Computed values

| Formula | Space group | Case | Theory | Remark | Result |
|---|---|---|---|---|---|
| trigonal Sc3Sb2Te | P-3m1, no. 164 | - | DFT (LDA) | - | E_f -1.16 eV/atom |
| monoclinic HfZrS3 | C2/m, no. 12 | uniaxially strained by +2.4% along [100], zero transverse strain | MS1 | - | electronic DOS in a window of about ±0.2 eV centered on the Fermi energy 0.451 states/eV per atom |
| cubic W2CrMn | Fm-3m, no. 225 | in the unit cell of V2CrMn | PBEsol+SOC | - | magnetic moment per atom 0.00 μ_B/atom |
| tetragonal BeZnSi2As4 | I-42m, no. 121 | - | MACE-MPA-0 (machine-learned potential) | without LO-TO splitting | maximum zone-center phonon frequency (no LO-TO splitting) 496 cm^-1 |
| tetragonal CSe2 | P42/mnm, no. 136 | under 4 GPa pressure | GLLB-SC | doubtful | direction-averaged hole mass m_h (harmonic mean) 0.538 m0 |
| tetragonal KAlSe2 | I4/mcm, no. 140 | (001) biaxial strain, ε_∥ = +2.4%, ε_⊥ = 0 | PBEsol+D3(BJ) | - | electron effective mass m* 0.22 m0 |
| cubic Ti3Sn | Pm-3m, no. 221 | shear strain of +2.25% between the [110] and [001] directions | HISS | - | electronic DOS in a window of about ±0.2 eV centered on the Fermi energy 0.790 states/eV per atom; elastic strain energy 2.658 meV atom⁻¹; shear stress σ_s 2.348 GPa |
| monoclinic Au7Ag2In2 | C2/m, no. 12 | +1% [001] uniaxial strain | DFT-PBEsol | - | average volume per atom 18.7 Å³ per atom |
| C6H4Br2O2Te | Pc | on the lattice of C6H4Br2O2Se | HSE06+D3 | - | calculated minimum direct band gap 3.156 eV |
| WMnFeZn | F-43m | - | DFT-r2SCAN | - | magnetic moment per atom 1.26 μ_B/atom |
| orthorhombic MoIrCu2Al2 | Fmm2, no. 42 | - | DFT-PBEsol | - | compression modulus 192 GPa |
| monoclinic YTaN2O | P21/c, no. 14 | - | DFT-PBEsol | doubtful | direction-averaged hole mass m_h (harmonic mean) 2.538 m0 |